{"compound": "MoWO6", "space_group": "P4mm", "system": "+0.75% biaxial strain in the (001) plane", "method": "HSE06@PBE", "calculated Eg [eV]": 1.79}
{"compound": "CoGa2", "space_group": "P4/mmm, No. 123", "method": "r2SCAN", "calculated Eg [eV]": 0.00}
{"compound": "ordered Hf0.25Zr0.25Ti0.5S2", "space_group": "Amm2, No. 38", "method": "PBEsol", "calculated Eg [eV]": 0.15}
{"compound": "2H-WTe2", "experimental value": "WTe2 (1T'): band gap = 0.06 eV (monolayer, film, epitaxial, approximate, spin-orbit gap, STS and ARPES)", "method": "optB86b-vdW", "calculated Eg [eV]": 0.79}